| Crystal | Space group | Theory | Calculated smallest direct gap [eV] |
|---|---|---|---|
| trigonal ZrHf2SSe5 | P3m1 | r2SCAN+D3(BJ) | 1.414 |